## polar orthorhombic (Pca21) HfO2 with Zr on 50% of the cation sites, cell and ions relaxed to zero stress, single Hf16Zr16O64 SQS cell
r²SCAN+rVV10 results
volume per cation site: 33.49 Å³
mean polar displacement of the anions from their fluorite sites: 0.287 Å

## C2H2 adsorbed on H-terminated Si(100)-(2×1) with one H per dimer atom, adsorbed as the whole molecule, 0.85 per square nanometre
rev-vdW-DF2//r²SCAN+rVV10 results
remark: not checked against measurements; at best metastable, as a reacted form is lower in r2SCAN+rVV10
adsorption energy (negative if bound): -0.14 eV

## amorphous In-Ga-Zn oxide (In:Ga:Zn = 1:2:1), Zn atom (bonded to 4 O; 3.83 Å from the defect) at an O vacancy holding one H (charge -1; as H on metal; the missing O was bonded to 3 Ga; nearest metals In at 1.6 Å, Zn at 1.7 Å, In at 2.6 Å, Ga at 2.7 Å and Zn at 3.9 Å)
r²SCAN results
remark: such values missed their lab check; a learned potential made the glass; metals trap two of the electrons, and in HSE06 such forms are almost never as stable as charge +1
quadrupole coupling C_Q of ⁶⁷Zn: -27.2 MHz
field-gradient asymmetry η: 0.39

## isolated neutral Al–Y diatomic system, state: lowest found, energy reference: free atoms
scalar-relativistic CCSD(T) results
remark: not checked against measurements
interaction energy (0.6 Å apart): 584.5 eV
interaction energy (0.7 Å apart): 351.3 eV
interaction energy (0.8 Å apart): 228.0 eV
interaction energy (0.9 Å apart): 156.1 eV
interaction energy (1 Å apart): 108.0 eV
interaction energy (1.1 Å apart): 74.54 eV

## H_O in low-density a-InGaZnO4 (5.24 g/cm³), site mean, E_F set to the CBM, μ values = ½E(O2) and ½E(H2)
HISS results
remark: a learned potential made the glass; not checked against measurements
formation energy (charge +1): 3.88 eV

## decomposition of surface-bound CH3CHCH2 to surface-bound CH3CHCH and hydrogen adatom on Cu(111)
r²SCAN+rVV10//rev-vdW-DF2 results
remark: the same calculation in rev-vdW-DF2 missed its lab check
activation barrier from the adsorbed reactant: 1.28 eV
energy of the transition state relative to the gas-phase reactant: 0.61 eV

## Ba substitutional at the Mo site of freestanding single-layer 2H-MoS2
HSE06 results
remark: the same atoms are lower as another defect; the spin is unsure; such sites, shapes and spins missed their lab check
net spin moment (charge 0): 2 μB

## near-interfacial V_O in an amorphous Al2O3/InGaZnO4 bilayer, both layers amorphous, a-Al2O3 side, 1.2 Å from interface 1, local coordination 2 Al + 1 Ga
TASK results
remark: one site in one model; includes a wider rearrangement of the stack; not converged with the cell's size; a lower structure may be missing; the same calculation in HSE06 missed its lab check
transition level above valence band of amorphous InGaZnO4 (+2/0): 2.36 eV